| crystal | symmetry | system | functional | remark | nearest-neighbor Ar-Hf distance (charge state +4) [angstrom] | nearest-neighbor Ar-O distance (charge state 0) [angstrom] | nearest-neighbor Ar-O distance (charge state -2) [angstrom] | nearest-neighbor Ar-O distance (charge state -4) [angstrom] |
|---|---|---|---|---|---|---|---|---|
| ordered Hf0.5Zr0.5O2 | P21, monoclinic | Ar at an interstitial site, ordered alloy | DD-RSH-CAM | this charge state isn't settled | 2.47 | 2.41 | 2.41 | 2.42 |